AlBN2 in Amm2 was studied in DFT-r2SCAN (remark: doubtful: it includes the strain energy of another functional's geometry), where its energy of mixing from BN and AlN in the P-6m2 structure equals 209.5 meV/atom.

Within PET-MAD-S 1.6 (machine-learned potential), AlB3N4 in P-6m2 (remark: doubtful: it includes the strain energy of another functional's geometry) is found to have an energy of mixing from BN and AlN in the P-6m2 structure of 641.2 meV/atom.